Compound, Functional, Remark, Result
one W atom on free-standing monolayer InSe with one Se vacancy in the upper face, r2SCAN+rVV10, "not checked against measurements; may not be converged; a trap on the path costs more to leave; from below, a trap on the path costs more to leave; the highest hop lies on one face, not in the crossing; assumes that the spin changes freely; leaving the opening costs more", "through-sheet diffusion barrier from above, starting at the landing site 1.52 eV; penetration barrier from below, relative to the landing site 0.65 eV"
Zn adatom on suspended single-layer 1H-MoS₂ with a single Re_Mo substitution, rev-vdW-DF2 on r2SCAN+rVV10 geometries, not checked against measurements, through-plane migration barrier across the sheet from the landing site 4.56 eV
one Ag atom adsorbed on 2% biaxially tensile-strained free-standing pristine monolayer 1H-MoS₂, HSE06+rVV10 on r2SCAN+rVV10 geometries, not checked against measurements, through-plane migration barrier across the sheet from the landing site 4.43 eV
one Al atom adsorbed on 6% biaxially tensile-strained free-standing pristine monolayer 1H-WSe₂, HSE06+rVV10 on r2SCAN+rVV10 geometries, not checked against measurements; a trap on the path costs more to leave, through-plane migration barrier across the sheet from the landing site 1.35 eV
single Mg adatom on free-standing monolayer h-BN containing a B monovacancy with its 3 edge atoms substituted by O, HSE06+rVV10 on r2SCAN+rVV10 geometries, not checked against measurements, through-plane migration barrier across the sheet from the landing site 2.91 eV
one Cr atom on free-standing monolayer h-BN with a six-atom hole (one ring) whose 6 rim atoms each carry one H, rev-vdW-DF2 on r2SCAN+rVV10 geometries, not checked against measurements, through-plane migration barrier across the sheet from the landing site 0.88 eV
one In atom on free-standing monolayer 1T-PtSe2 with one Pt vacancy, RPBE on r2SCAN+rVV10 geometries, "not checked against measurements; may not be converged; a trap on the path costs more to leave; from below, a trap on the path costs more to leave; leaving the opening costs more", "through-sheet diffusion barrier from above, starting at the landing site 0.95 eV; penetration barrier from below, relative to the landing site 1.43 eV"
Au adatom on a free-standing 1H-TaS₂ monolayer containing a single top-layer S vacancy, RPBE on rev-vdW-DF2 geometries, not checked against measurements, "through-sheet diffusion barrier from above, starting at the landing site 4.29 eV; penetration barrier from below, relative to the landing site 4.29 eV"
single Ga atom on freestanding 1H-NbS₂ monolayer with an S divacancy formed by removing the top and bottom S atoms of one column, rev-vdW-DF2, not checked against measurements, through-plane migration barrier across the sheet from the landing site 1.38 eV
one Br atom on suspended graphene with a hexagonal hexavacancy whose 6 edge carbons are substituted with O, RPBE-D3(0) on r2SCAN+rVV10 geometries, "r2SCAN+rVV10 missed the one such barrier measured; the atom probably desorbs more easily than it passes; partly strain, at r2SCAN+rVV10's lattice constant", through-sheet diffusion barrier measured from the landing position 1.58 eV
single Ta atom on freestanding pristine monolayer InSe, rev-vdW-DF2 on r2SCAN+rVV10 geometries, not checked against measurements; the atom pulls one of the sheet's from its place, through-plane migration barrier across the sheet from the landing site 1.12 eV
"single Pt atom on unsupported 1H-phase MoS₂ monolayer with a Mo vacancy and three of the S atoms bonded to it also missing, cut from the upper face", RPBE on r2SCAN+rVV10 geometries, "not checked against measurements; a trap on the path costs more to leave; from below, a trap on the path costs more to leave; leaving the opening costs more", "through-sheet diffusion barrier from above, starting at the landing site 0.10 eV; penetration barrier from below, relative to the landing site 0.42 eV"
one lithium atom on free-standing monolayer 1H-MoS₂ with a vacancy of one molybdenum and all its six sulfur neighbours, HSE06+rVV10 on r2SCAN+rVV10 geometries, not checked against measurements; the empty opening is metastable; leaving the opening costs more; this method shows no barrier at that structure, through-plane migration barrier across the sheet from the landing site -0.07 eV
"one aluminum atom on an unsupported, defect-free monolayer of 1H-MoTe₂", r2SCAN+rVV10, not checked against measurements; a trap on the path costs more to leave, through-plane migration barrier across the sheet from the landing site 1.46 eV
"one lead atom on an unsupported, defect-free monolayer of 1H-MoTe₂", r2SCAN+rVV10, not checked against measurements, through-plane migration barrier across the sheet from the landing site 3.58 eV
one V atom on freestanding single-layer graphene hosting a DV(555-777) defect, RPBE on r2SCAN+rVV10 geometries, not checked against measurements; assumes that the spin changes freely, through-plane migration barrier across the sheet from the landing site 3.12 eV
single Sb atom on freestanding GaSe monolayer with one Se vacancy in the top Se layer, rev-vdW-DF2 on r2SCAN+rVV10 geometries, not checked against measurements; may not be converged, "through-sheet diffusion barrier from above, starting at the landing site 3.25 eV; penetration barrier from below, relative to the landing site 0.51 eV"
one titanium atom on a free-standing graphene sheet with a four-atom vacancy (a carbon atom and its three bonded neighbours removed), r2SCAN+rVV10, "not checked against measurements; the atom falls into the opening, which then holds it; a hop in from further out wasn't calculated; leaving the opening costs more", through-plane migration barrier across the sheet from the landing site 0.00 eV
individual Pd atom on a free-standing 1H-TaS₂ membrane with a single-atom Ta vacancy, rev-vdW-DF2, not checked against measurements; a trap on the path costs more to leave; leaving the opening costs more, through-plane migration barrier across the sheet from the landing site 0.14 eV
single Mo adatom on free-standing monolayer h-BN containing a B monovacancy with its 3 edge atoms substituted by O, r2SCAN+rVV10, not checked against measurements; assumes that the spin changes freely, through-plane migration barrier across the sheet from the landing site 3.26 eV
one Au atom on free-standing monolayer 1H-MoS2 with two neighbouring S vacancies in the upper face, rev-vdW-DF2 on r2SCAN+rVV10 geometries, not checked against measurements, "through-sheet diffusion barrier from above, starting at the landing site 5.01 eV; penetration barrier from below, relative to the landing site 3.05 eV"
"K adatom on a free-standing 1T-ZrS₂ monolayer with a nearest-neighbour S divacancy across the layer, one vacancy in the top and one in the bottom face", r2SCAN+rVV10, not checked against measurements; the empty opening is metastable, through-plane migration barrier across the sheet from the landing site 2.11 eV; penetration barrier through the sheet from the most stable site 2.47 eV
"single Y atom on unsupported 1H-phase MoS₂ monolayer with a Mo vacancy and three of the S atoms bonded to it also missing, cut from the upper face", rev-vdW-DF2 on r2SCAN+rVV10 geometries, not checked against measurements; assumes that the spin changes freely; leaving the opening costs more, "through-sheet diffusion barrier from above, starting at the landing site 0.73 eV; penetration barrier from below, relative to the landing site 0.54 eV"
"free-standing monolayer 1H-MoS₂ at 6% biaxial tension with two S vacancies, one in each face and as close as possible, plus one adsorbed Ir atom", rev-vdW-DF2 on r2SCAN+rVV10 geometries, not checked against measurements; assumes that the spin changes freely, through-plane migration barrier across the sheet from the landing site 0.27 eV
"one Cu atom on free-standing monolayer h-BN with a 21.8° tilt boundary of pentagons and heptagons, with N-N bonds", r2SCAN+rVV10, not checked against measurements, "through-sheet diffusion barrier from above, starting at the landing site 1.69 eV; penetration barrier from below, relative to the landing site 1.91 eV"
single Li atom on freestanding 1H-WSe₂ monolayer with two adjacent Se vacancies in the top Se layer, HSE06+rVV10 on r2SCAN+rVV10 geometries, not checked against measurements, "through-sheet diffusion barrier from above, starting at the landing site 4.04 eV; penetration barrier from below, relative to the landing site 3.61 eV"
"one platinum atom on an unsupported, defect-free monolayer of 1H-WSe₂", HSE06+rVV10 on r2SCAN+rVV10 geometries, not checked against measurements, through-plane migration barrier across the sheet from the landing site 2.43 eV
one Na atom on free-standing monolayer h-BN with a divacancy, r2SCAN+rVV10, not checked against measurements; leaving the opening costs more, through-plane migration barrier across the sheet from the landing site 2.11 eV
one Bi atom on free-standing monolayer 1H-WS2 with two neighbouring S vacancies in the upper face, rev-vdW-DF2 on r2SCAN+rVV10 geometries, not checked against measurements, "through-sheet diffusion barrier from above, starting at the landing site 7.71 eV; penetration barrier from below, relative to the landing site 5.10 eV"
"one Nb atom on free-standing monolayer 1H-MoSe2 with two Se vacancies, one in each face and as close as they can be", r2SCAN+rVV10, not checked against measurements; leaving the opening costs more, through-plane migration barrier across the sheet from the landing site 2.27 eV
single Li atom on freestanding 1H-WS₂ monolayer with two adjacent S vacancies in the top S layer, r2SCAN+rVV10, not checked against measurements, "through-sheet diffusion barrier from above, starting at the landing site 5.33 eV; penetration barrier from below, relative to the landing site 5.23 eV"
"one W atom on free-standing single-layer h-BN with one missing B atom, under 4% biaxial tensile strain", RPBE on r2SCAN+rVV10 geometries, not checked against measurements; assumes that the spin changes freely; leaving the opening costs more, through-plane migration barrier across the sheet from the landing site 0.79 eV